Computed values

Q: What does LDA give for Ga5InN6 (Cm) (-1% biaxial strain parallel to (001))?
A: The mean atomic volume is 11.7 Å^3/atom.

Q: What does LDA give for LiSbO2 (P3m1)?
A: The mean atomic volume is 14.4 Å^3/atom.